DFT results

compound & space group & method & result \\
\hline
C4H8Cd3N6O10S2 & #14 & r²SCAN+rVV10 shifted to the HSE06 gap & refractive index n (λ → ∞) 1.65; ε∞ 2.73; RI at 589 nm 1.67; double refraction at long wavelengths 0.145; birefringence Δn at 589 nm 0.154; Abbe number 53 \\
C2H6KN4O4P & #43 & r²SCAN+rVV10 shifted to the HSE06 gap & refractive index n (λ → ∞) 1.63; ε∞ 2.65; RI at 589 nm 1.64; double refraction at long wavelengths 0.108; birefringence Δn at 589 nm 0.114; Abbe number 56 \\
Sr3Ga2Sb4 & #15 & r²SCAN+rVV10 shifted to the HSE06 gap & refractive index n (λ → ∞) 3.38; ε∞ 11.4; RI at 589 nm 4.33; double refraction at long wavelengths 0.290; birefringence Δn at 589 nm 0.830; energy at which direct absorption first reaches 1 per micrometre 1.31 eV \\
HoErNCl3 & #12 & r²SCAN+rVV10 shifted to the HSE06 gap & refractive index n (λ → ∞) 1.99; ε∞ 3.98; RI at 589 nm 2.04; double refraction at long wavelengths 0.056; birefringence Δn at 589 nm 0.063; Abbe number 29 \\
TmPaSe4 & #12 & r²SCAN+rVV10 shifted to the HSE06 gap & refractive index n (λ → ∞) 2.59; ε∞ 6.69; RI at 589 nm 2.89; double refraction at long wavelengths 0.360; birefringence Δn at 589 nm 0.544; energy at which direct absorption first reaches 1 per micrometre 2.26 eV \\
Rb3CeDy3Se8 & R-3m & r²SCAN+rVV10 shifted to the HSE06 gap & refractive index n (λ → ∞) 2.28; ε∞ 5.18; RI at 589 nm 2.52; double refraction at long wavelengths 0.202; birefringence Δn at 589 nm 0.381; energy at which direct absorption first reaches 1 per micrometre 2.36 eV \\
YInO3 & #185 & r²SCAN shifted to the HSE06 gap & refractive index n (λ → ∞) 1.94; ε∞ 3.77; RI at 589 nm 1.99; double refraction at long wavelengths 0.014; birefringence Δn at 589 nm 0.018; Abbe number 29 \\
C26H26BrN3O3 & #1 & r²SCAN+rVV10 shifted to the HSE06 gap & refractive index n (λ → ∞) 1.76; ε∞ 3.09; RI at 589 nm 1.82; double refraction at long wavelengths 0.330; birefringence Δn at 589 nm 0.411; Abbe number 14 \\
Na2WMoO6 & P21/c & r²SCAN+U shifted to the HSE06 gap & refractive index n (λ → ∞) 2.81; ε∞ 7.91; RI at 589 nm 2.77; double refraction at long wavelengths 0.286; birefringence Δn at 589 nm 0.908; energy at which direct absorption first reaches 1 per micrometre 1.08 eV \\
Cs2Ge2S5 & #15 & r²SCAN+rVV10 shifted to the HSE06 gap & refractive index n (λ → ∞) 2.04; ε∞ 4.17; RI at 589 nm 2.12; double refraction at long wavelengths 0.018; birefringence Δn at 589 nm 0.022; Abbe number 18 \\
C11H17F3N2O2 & P-1 & r²SCAN+rVV10 shifted to the HSE06 gap & refractive index n (λ → ∞) 1.62; ε∞ 2.62; RI at 589 nm 1.65; double refraction at long wavelengths 0.228; birefringence Δn at 589 nm 0.283; Abbe number 24 \\
K2Sn2S3 & #199 & r²SCAN+rVV10 shifted to the HSE06 gap & refractive index n (λ → ∞) 2.48; ε∞ 6.17; RI at 589 nm 2.91; energy at which direct absorption first reaches 1 per micrometre 1.61 eV; theoretical optical absorption onset relative to Eg 0.07 eV; energy at which direct absorption first reaches 10 per micrometre 2.05 eV \\